First-principles data

With r2SCAN, we obtain for SrScNi10 (space group Pmmm, orthorhombic) an average Bader volume per Sr atom of 15.9 Å^3, an average Bader volume per Sc atom of 10.8 Å^3 and an average Bader volume per Ni atom of 13.3 Å^3. With r2SCAN, we obtain for W2Ni5Pt5 (space group C2/m, monoclinic) a worst-axis ρ_0λ of 21.8 ×10⁻¹⁶ Ω m². Calculations on SrCdAs2O7 (space group P-1, triclinic) with r2SCAN yield a K/G of 2.10, a longitudinal sound velocity of 4.91 km s⁻¹, a shear wave velocity of 2.65 km s⁻¹, a Debye sound velocity v_D of 2.96 km s⁻¹, a Debye temperature θ_D of 368 K and a minimum phonon thermal conductivity of 0.99 W/(m K). Calculations on MnO(SeO4) (space group C2/c) with r2SCAN+U yield a shear modulus of 49.7 GPa, an elastic modulus (E) of 124 GPa, a ν of 0.25, a ρ of 4.23 g/cm3, a bulk modulus under hydrostatic loading of 77.5 GPa and a universal anisotropy factor A_U of 1.7. With r2SCAN, we obtain for Na3CuAs3 (space group C2/m, monoclinic) an absorption cross section per unit volume of a small sphere in water from 400 to 700 nm of 12 μm²/μm³ and an absorption cross section per unit volume of a small sphere in water from 700 to 1350 nm of 11 μm²/μm³. Calculations on Cu6MnCm4S10 (space group P-1, triclinic) with r2SCAN yield a center of gravity of occupied Cm 5f states relative to the valence band edge E_v of -3.21 eV, a n(S 3p) per atom summed over filled states of 4.8 and an occupied S 3p band center relative to the valence band maximum of -3.64 eV. Calculations on Eu5(BO3)3F (space group Pnma, orthorhombic) with r2SCAN yield a m*_DOS (electrons) of 0.43 m_0, an effective density of states in the conduction band at room temperature of 7e+18 cm^-3, a ΔE to next CB (same spin) of 0.40 eV, an absolute energy difference between the majority- and minority-spin conduction band edges of 0.31 eV, a m_dh* of 30 m_0 and a hole effective density of states (Nv) at room temperature of 4.1e+21 cm^-3. Calculations on Y3Au2In3 (space group P-62m, hexagonal) with r2SCAN yield a width of the hyperbolic region of 0.00 eV and an average imaginary part of the interband relative permittivity (800–2500 nm) of 40. With r2SCAN+rVV10, we obtain for NaCeP2Se6 (space group P21/c, monoclinic) a magnetization M of 0.10 μB/atom. Calculations on ZrPtZn (space group Cmcm, orthorhombic) with r2SCAN yield a NN Zn–Zn separation of 2.64 Å, a nearest-neighbour Pt–Zn distance of 2.72 Å and a nearest-neighbour Zr–Pt distance of 2.76 Å. Calculations on SrAu5Si2 (space group Immm, orthorhombic) with r2SCAN yield an average partial charge on strontium by Bader partitioning of 1.49 e, an average partial charge on gold by Bader partitioning of -0.62 e and an average partial charge on silicon by Bader partitioning of 0.81 e. Calculations on thallium(I) orthoborate (space group P63/m, hexagonal) with r2SCAN yield a m* of holes parallel to the (001) plane of 1.4 m_0 and a c-axis hole mass m_h,c of 1.2 m_0. Calculations on Sr2LaPaO6 (space group P21/c, monoclinic) with HSE06 yield a computed energy band gap of 5.42 eV. Calculations on Hf3VIr12 (space group P4/mmm, tetragonal) with r2SCAN yield a shear modulus of 181 GPa, an elastic modulus (E) of 454 GPa, a ν of 0.26, a ρ of 20.1 g/cm3, a bulk modulus under hydrostatic loading of 311 GPa and a universal anisotropy factor A_U of 0.49. With r2SCAN, we obtain for Li5OsO6 (space group C2/m, monoclinic) a cohesive energy E_c including the spin-orbit interaction of 4.59 eV/atom. Calculations on Rb3MgMn2F9 (space group P-3m1) with r2SCAN+U shifted to the HSE06 gap yield a threshold energy for direct absorption of 1 per micrometer of 6.87 eV, a computed energy difference ΔE (absorption onset minus band gap) of 0.96 eV, a threshold energy for direct absorption of 10 per micrometer of 7.85 eV, a direct optical absorption coefficient α at λ = 589 nm of 0.00 per μm and a maximum theoretical PV efficiency for a 0.5-micrometer-thick absorber (direct absorption only) of 0.0 %. With r2SCAN, we obtain for BaPdAuAl2 (space group P4/nmm) a shear modulus of 22.7 GPa, an elastic modulus (E) of 61.2 GPa, a ν of 0.35, a ρ of 7.45 g/cm3, a bulk modulus under hydrostatic loading of 65.8 GPa and a universal anisotropy factor A_U of 0.98. With HSE06, we obtain for Ce2SiBr2 (space group R-3m, rhombohedral) a computed energy band gap of 0.68 eV. Calculations on RbOH (space group Cmc21) with r2SCAN yield an average partial charge on rubidium by Bader partitioning of 0.84 e, an average partial charge on oxygen by Bader partitioning of -1.37 e and an average partial charge on hydrogen by Bader partitioning of 0.53 e. With r2SCAN, we obtain for Y2ZnSnGe (space group Pmmn, orthorhombic) a real relative permittivity (n² − k²) at 633 nm of 1.8 and an imaginary permittivity ε″ at 633 nm of 19. Calculations on ScZr5In2 (space group Pbam) with r2SCAN yield a Sc-site V_zz of -1.51 ×10²¹ V/m², a η_Q(Sc) of 0.31, a magnitude of C_Q(Sc) of 8.03 MHz, a highest nuclear quadrupole resonance frequency of scandium of 1.70 MHz, an In-site V_zz of -0.55 ×10²¹ V/m² and a η_Q(In) of 0.99. With r2SCAN+rVV10, we obtain for Cd3ZnCl8 (space group R-3m, rhombohedral) a m*_DOS (electrons) of 0.38 m_0, an effective density of states in the conduction band at room temperature of 5.9e+18 cm^-3, a splitting between the lowest and second-lowest conduction bands of 0.70 eV, a m_h* of 2.2 m_0, a m_dh* of 10 m_0 and a hole effective density of states (Nv) at room temperature of 7.9e+20 cm^-3. With r2SCAN, we obtain for La4RuPt2 (space group Pbam, orthorhombic) an absorption cross section per unit volume of a small sphere in water from 400 to 700 nm of 16 μm²/μm³ and an absorption cross section per unit volume of a small sphere in water from 700 to 1350 nm of 6.5 μm²/μm³. With r2SCAN+rVV10, we obtain for Na2MgSiSe4 (space group I-4, tetragonal) a computed direct gap E_g^dir of 3.15 eV. Calculations on Na6CeO5 (space group I4mm) with r2SCAN yield a r²SCAN bandgap excluding SOC of 2.67 eV. With r2SCAN+rVV10, we obtain for C28H18Br4CuF2N2O2 (space group C2, monoclinic) a magnetization M of 0.02 μB/atom. Calculations on CaTiWO6 (space group P-31c, trigonal) with r2SCAN yield an average Bader volume per Ca atom of 12.3 Å^3, an average Bader volume per Ti atom of 6.8 Å^3, an average Bader volume per W atom of 8.6 Å^3 and an average Bader volume per O atom of 14.3 Å^3. With r2SCAN+rVV10, we obtain for K2AuAs (space group Cmcm, orthorhombic) a convex hull distance ΔE_hull of 0.0 meV atom⁻¹, a cohesive energy of 2.78 eV/atom, a ρ of 5.08 g/cm3 and an energy of formation including the spin-orbit interaction of -0.599 eV/atom. Calculations on Ba2YInS5 (space group Cmc21, orthorhombic) with r2SCAN+rVV10 yield an Y-site V_zz of 2.18 ×10²¹ V/m², a η_Q(Y) of 0.91, an In-site V_zz of 11.8 ×10²¹ V/m², a η_Q(In) of 0.77, a magnitude of C_Q(In) of 220 MHz and a highest nuclear quadrupole resonance frequency of indium of 34.9 MHz. Calculations on La5Au4Zn (space group P4/mmm, tetragonal) with r2SCAN yield a bare intraband plasma frequency ħω_p of 4.56 eV, an unscreened plasma energy (minimum over polarisation directions) of 3.90 eV, a lowest bulk plasmon energy of 11.79 eV, a localised surface plasmon Q factor (−ε_1/ε_2) for 633 nm light of 0.34, a solar-weighted absorptance of an optically thick sample of 37 % and a T_vis of a 10 nm film of 30 %. Calculations on Y3Zr4 (space group P63/m, hexagonal) with r2SCAN yield a formation energy of 0.10 eV/atom. Calculations on Ba2Pd6CuSi (space group C2/m) with r2SCAN yield a worst-axis ρ_0λ of 30.2 ×10⁻¹⁶ Ω m².